First-principles data

substitutional Zr at the Al site of the Σ5 (310)[001] symmetric tilt grain boundary in CsCl-type NiAl, substituted for Al where the boundary is most open, one solute atom per 0.78 nm² of grain boundary / DFT-r2SCAN (remark: not checked against measurements) / segregation energy from a substitutional site in bulk NiAl (negative if bound): -0.84 eV